Computed values

trigonal Br₆Na₂Ti (P3̄1m); r²SCAN; cell volume per atom 28.7 Å³ per atom
ScSiO2(PO4) (P1); r²SCAN; calculated band gap Eg 5.87 eV